Computed values

compound  space group  theory  remark  result
Imma Ca3GeO (110)/P6_3/mmc MoSe2 (0001) stack  -  r2SCAN+rVV10 with HSE06 band edges  -  valence band offset of the film with respect to the substrate 1.17 eV; conduction band offset of the film with respect to the substrate 0.380 eV
Cu (111) deposited on MgO (001)  -  r2SCAN+rVV10 with HSE06 band edges  -  Schottky barrier to the conduction band 3.51 eV
Fm-3m Pt (111)/R-3m Tl2O (0001) interface  -  r2SCAN+rVV10  -  shortest nearest-neighbour distance across the interface 2.69 Å; interface dipole Δ 1.82 eV
2D heterostructure CF/SnS2  -  HSE06 with r2SCAN's spin-orbit shift  -  calculated band gap Eg of the bottom layer 2.46 eV; calculated band gap Eg of the top layer 4.91 eV
Fm-3m Ag(110) on P21/c Ba3As14(010)  -  r2SCAN+rVV10  -  shortest nearest-neighbour distance across the interface 2.60 Å; interface dipole Δ -0.234 eV
Dy contact to In2AsP (001)  -  r2SCAN with HSE06 band edges  this method failed a lab check: a barrier's change between two contacts on one III–V crystal; this method failed a lab check: a barrier's change between two nitrides or other such compounds on Si or Ge; 4f levels left out  Schottky barrier to the conduction band -0.370 eV; Schottky barrier to the valence band 1.12 eV
P6_3/mmc Re (10-11)/Pm-3m LaAlO3 (110) interface  -  r2SCAN+rVV10  -  shortest nearest-neighbour distance across the interface 2.01 Å; interface dipole Δ 1.69 eV
Ba2 Cu1 O2 Se1  C2/m  r2SCAN  -  net magnetic moment μ 0.0 μB per atom
Fddd RuAl2(111) on Immm CsS(011)  -  r2SCAN+rVV10 with HSE06 band edges  -  valence band offset of the film with respect to the substrate 0.818 eV; conduction band offset of the film with respect to the substrate -1.29 eV
Fd-3m ZnGa2O4(110) on Fd-3m Mg2GeO4(110)  -  r2SCAN+rVV10  -  work of separation 4.23 J/m^2; shortest nearest-neighbour distance across the interface 1.77 Å; interface dipole Δ 0.446 eV
P3_121 GeO2 (10-10)/Fm-3m Mg2Sn (111) interface  -  r2SCAN+rVV10  -  work of separation 2.72 J/m^2; shortest nearest-neighbour distance across the interface 1.85 Å; interface dipole Δ 3.74 eV
GaN/Ti0.7Nb0.3O2.15 interface  -  r2SCAN with hybrid band edges  a learned potential made the glass; this method failed a lab check: barrier for electrons  CBO (barrier for electrons) 0.752 eV
I4/mmm MoSi2 (001) on F-43m AlP (110)  -  r2SCAN+rVV10 with HSE06 band edges  this method failed a lab check: a barrier's change between two metals on one substrate  Schottky barrier to the conduction band 0.866 eV; Schottky barrier to the valence band 1.40 eV
Fm-3m LiF (100)/P4/nmm LaOF (100) interface, coincidence cell 2  -  r2SCAN+rVV10  -  work of separation 0.494 J/m^2; shortest nearest-neighbour distance across the interface 1.99 Å; interface dipole Δ 0.374 eV
Im-3m Na (100)/Fm-3m Co2FeAl (110) interface, coincidence cell 3  -  r2SCAN+rVV10  -  work of separation 1.31 J/m^2; shortest nearest-neighbour distance across the interface 2.81 Å; Φ(film) − Φ(substrate) -2.19 eV
Fm-3m PbF2 (111)/F-43m BeS (111)B stack, coincidence cell 2  -  r2SCAN+rVV10 with HSE06 band edges  -  valence band offset of the film with respect to the substrate -2.29 eV; conduction band offset of the film with respect to the substrate -0.944 eV
1L ZrS3 contacted by Cu (100)  -  r2SCAN+rVV10 with HSE06 band edges  the sheet didn't stay whole; this method failed a lab check: a barrier's change between two contacts, against spectra  Schottky barrier to the conduction band 0.333 eV; Schottky barrier to the valence band 1.69 eV
P-3m1 TiSe2 (0001) on P-4m2 AlInAs2 (100) [zincblende (110)]  -  r2SCAN+rVV10 with HSE06 band edges  this method failed a lab check: a barrier's change between two metals on one substrate  Schottky barrier to the conduction band 1.21 eV; Schottky barrier to the valence band 0.186 eV
HfC on InGaAs2(001)  -  r2SCAN with HSE06 band edges  this method failed a lab check: a barrier's change between two contacts on one III–V crystal; this method failed a lab check: a barrier's change between two nitrides or other such compounds on Si or Ge  Schottky barrier to the conduction band -0.461 eV; Schottky barrier to the valence band 0.980 eV
P-3m1 MgAl2C2(10-11) on I-42d CuInS2(101)  -  r2SCAN+rVV10 with HSE06 band edges  -  valence band offset of the film with respect to the substrate 0.709 eV; conduction band offset of the film with respect to the substrate 2.05 eV
Pa2VS6  P21/c  r2SCAN+rVV10  -  formation energy from the elements -1.7 eV atom⁻¹
Zr(0001) on Hf-ended SrHfO3(010) (orthorhombic perovskite structure)  -  r2SCAN+rVV10 with HSE06 band edges  -  Schottky barrier to the conduction band 1.40 eV
Sb on GaSb(001)  -  r2SCAN  -  areal energy density of the interface 0.508 J/m^2
P21/m HfS3(001) on P63mc CdBr2(0001)  -  r2SCAN+rVV10  -  work of separation 0.263 J/m^2; shortest nearest-neighbour distance across the interface 3.66 Å; interface dipole Δ -0.00630 eV